Calculated properties

HISS run on one added water molecule (whole or as two hydroxyls) in amorphous In-Zn oxide (In:Zn = 1:1), at a site beside a void where it rests at charge 0 as two hydroxyls, with O bonded to Zn at 1.91 Å, Zn at 2.03 Å, In at 2.34 Å, and O bonded to Zn at 1.97 Å, In at 2.23 Å, Zn at 2.29 Å (remark: a learned potential made the glass; not checked against measurements, and a related check on crystals missed; one site in one model) finished: energy of two hydroxyls relative to the intact molecule = -0.57 eV
dielectric-dependent range-separated hybrid r2SCAN run on N interstitial within a freestanding 2H-MoTe2 monolayer (remark: the defect holds the carrier little better than the perfect sheet does; the same atoms are lower as another defect; a charge is only barely stable; such values missed their lab check) finished: (-1/0) defect level above the top of the valence band = 1.80 eV, (-1/0) defect level below the bottom of the conduction band = 0.10 eV, CTL (0/-1) w.r.t. vacuum = -3.60 eV
rev-vdW-DF2 run on single P atom adsorbed on a suspended 2H-WS2 monolayer (remark: the same atoms are lower as another defect; not checked against measurements) finished: binding energy of the free neutral atom to the sheet (positive if bound) = 0.73 eV
r2SCAN meta-GGA run on amorphous InGaZnO4 of low density (4.75 g/cm³), Ga atom (bonded to 4 O at 1.82 to 1.90 Å), defect-free, quenched sample 8 (remark: such values missed their lab check; a learned potential made the glass) finished: gallium-71 quadrupolar coupling C_Q = -19.4 MHz, quadrupolar asymmetry parameter ηQ = 0.77
PBE0-D3(BJ)//ωB97X-D3(BJ) run on dissociative electron attachment to gas-phase IrCl2Br yielding Br⁻ and IrCl2 (remark: not checked against measurements) finished: thermochemical reaction threshold ΔE(0 K) = -1.13 eV
BEEF-vdW on rev-vdW-DF2 geometries run on bare Cu(111), ordered monolayer of the thiol C6HF5S (R-SH → RS* + ½ H2, R = pentafluorophenyl), 3.64 molecules per nm², 2 per cell (remark: this kind of calculation missed its lab check; without the metal adatoms that real thiolates bind; such changes were mostly too negative) finished: work-function modification Δϕ due to the coating = 0.43 eV
HSE06 hybrid DFT run on beta-Si3N4 (P63/m), phosphorus-on-silicon substitution paired with a boron-on-silicon substitution, charge -1, spin 1/2, about C1 symmetry, nucleus: Si with 4 N at 1.73 to 1.74 Å, 4.89 Å from the atom with the most spin (remark: this charge is never the stable one; the isotropic part lacks core polarization) finished: smallest-magnitude principal value of the ²⁹Si hyperfine tensor = -31.4 MHz, ²⁹Si principal hyperfine coupling constant (intermediate in magnitude) = -31.5 MHz, silicon-29 hyperfine interaction along the principal axis of strongest coupling = -36.9 MHz
r2SCAN on HSE06 geometries run on zinc-blende Si0.5Ge0.5, silicon vacancy defect paired with a boron-on-germanium substitution, an ordered alloy, charge 0, spin 1/2, about Cs symmetry, nucleus: Ge with 3 Si at 2.39 to 2.40 Å, with the most spin finished: Voronoi spin population of the atom = 0.418 electrons